First-principles data

N$_{4}$SiSnZn$_{2}$ (space group I$\bar{4}$, no. 82), +1% equibiaxial strain in (001)
functional: TM
theoretical minimum direct band gap: 1.562 eV

CaGe$_{2}$Zn$_{2}$ (space group I4/mmm, no. 139)
functional: PBEsol
ΔH$_{f}$: -0.35 eV per atom

Cs3RbS2 (space group P-4m2)
functional: PET-OMat-S (machine-learned potential)
remark: without LO-TO splitting
ω$_{max}$(Γ): 164 cm⁻¹

Ir$_{5}$Re (space group Cmmm, no. 65), +1.5% equibiaxial strain in (001)
functional: OFR2
density of electronic states g(E) within roughly 0.2 eV on either side of the Fermi level: 0.799 states/eV per atom
strain energy: 12.52 meV per atom
mean in-plane normal stress in the tension-positive convention: 9.429 GPa